Simulation summary

formula  system  functional  dipole moment change Δμz per cell (z pointing out of the surface, after minus before the step, any volatile product removed) [e Å]
α-SiO2 (quartz) (10-10) with 7.6 vicinal Si–OH per nm²  etch step (*O)2SiF2 + HF(g) + HF(g) → (*O)SiF3 + *OH + HF(g) (HF breaking the Si-O back bond, with a second HF as the proton's relay; once the site has reacted with 1 HF), 1.31 nm² cell  r2SCAN+rVV10  0.05